Simulation summary

According to DFT-LDA, La$_{2}$LuNbO$_{7}$ (No. 40) has a calculated minimum direct energy gap of 2.979 eV.

According to HSE06@PBE, Na2HCl (R-3m) has a calculated minimum direct energy gap of 5.111 eV.

According to GGA-PBEsol, ZnSiO3 (Ibam) (+3% biaxial strain in the (001) plane) has a longest O–neighbour distance in the first coordination sphere of 1.648 Å and an ε$_{⊥}$ (normal to the (001) plane) of -2.366 %.

According to DFT-LDA, TiMo$_{2}$Co$_{2}$Si$_{3}$ (No. 63) has an electronic density of states near the Fermi level (within about 0.4 eV) of 0.536 states/eV per atom.

According to DFT-LDA, GaAlNP (Cm) (-3% biaxial strain in the (010) plane) has a cell volume per atom of 14.3 Å³/atom.

At the GGA-PBEsol level, WC-type TaC (P-6m2) shows a mass density of 14.17 g/cm³, an avg. NN distance r$_{NN}$ of 2.256 Å, a lattice parameter along the a axis of 3.022 Å, a lattice parameter c of 2.859 Å and an average distance from the C site to its 6 nearest neighbors of 2.256 Å. Experimentally, TaC (face-centred cubic, Fm-3m) has a density of 14.4 g/cm³ (theoretical density).

According to GGA-PBEsol, ZnHfO3 (R3c) has an orientationally averaged effective hole mass (harmonic average) of 2.702 mₑ, a Hill-averaged shear modulus G$_{H}$ of 79.30 GPa, a Hill Young's modulus E$_{H}$ of 208.7 GPa, a c$_{11}$ of 314.9 GPa and a c$_{12}$ of 154.6 GPa.

According to HSE06@PBE, CaCdBr$_{4}$ (No. 10) (-1.5% uniaxial strain parallel to [001]) has a calculated minimum direct energy gap of 4.158 eV.

According to GLLB-SC, WMo$_{3}$S$_{6}$Se$_{2}$ (No. 6) (remark: doubtful) has a CBM effective mass of 0.68 mₑ.

According to r²SCAN+rVV10, VCr$_{2}$AlO$_{6}$ (No. 146) ((0001) plane strained biaxially by +1%) (remark: not the ground state) has a highest spin moment of any atom of 2.488 Bohr magnetons.

At the GGA-PBE level, Ba$_{2}$TiSnO$_{6}$ (No. 225) shows an enthalpy of formation of -2.64 eV per atom.

According to SevenNet-l3i5 (machine-learned potential), NbW (No. 65) has a Hill-averaged shear modulus G$_{H}$ of 51.32 GPa and a Hill Young's modulus E$_{H}$ of 143.9 GPa.

According to SevenNet-0 (machine-learned potential), HgSbTe$_{2}$ (No. 187) (remark: without LO-TO splitting) has an ω$_{max}$(Γ) of 86 1/cm.

According to r²SCAN, CuGa$_{5}$Se$_{8}$ (No. 216) has an electronic density of states near the Fermi level (within about 0.4 eV) of 0.229 states/eV per atom.

According to SevenNet-0 (machine-learned potential), Hg2MgSTe2 (Imm2) has an enthalpy of formation of -0.46 eV per atom.

According to HSE06@PBE, an atomically thin sheet of yttrium trichloride (YCl$_{3}$) (+1.5% in-plane biaxial strain) has an ionisation energy of 9.39 eV.

At the GGA-PBEsol level, Ru$_{2}$Ni (No. 164) shows a cell volume per atom of 12.6 Å³/atom.

According to GGA-PBEsol, Mg$_{6}$S$_{2}$Se$_{3}$Te (No. 156) has an orientationally averaged effective hole mass (harmonic average) of 0.472 mₑ.

According to DFT-LDA, Co$_{3}$Pt$_{2}$Ni$_{3}$ (No. 115) ((001) plane strained biaxially by -1.6%) has an electronic density of states near the Fermi level (within about 0.2 eV) of 1.314 states/eV per atom, a spin polarization near the Fermi level of -45.04 %, a highest spin moment of any atom of 1.548 Bohr magnetons, a strain energy per atom of 5.762 meV per atom and an average in-plane stress (σ$_{xx}$ + σ$_{yy}$)/2 (tensile > 0) of -5.604 GPa.

At the PBE+D3(BJ) level, CdSnS2 (R3m) (+1.5% uniaxial strain along [1-100], other dimensions held) shows a wavenumber of the lowest-lying optical phonon at the Brillouin zone centre (negative if imaginary) of 34.27 1/cm.

At the GGA-PBE level, IrCu3Al8 (C222) (+3% biaxial strain in the (010) plane) (remark: doubtful) shows a strain energy per atom of 15.51 meV per atom.

At the GGA-PBEsol level, HfMoN$_{2}$ (No. 187) shows a cell volume per atom of 12.3 Å³/atom.

According to MACE-MPA-0 (machine-learned potential), TiMoC (No. 160) has a wavenumber of the lowest-lying optical phonon at the Brillouin zone centre (negative if imaginary) of 152.9 1/cm.

At the r²SCAN level, RbMnPtF₅ (Imma) shows a net magnetic moment μ of 0.00 μ_B/atom.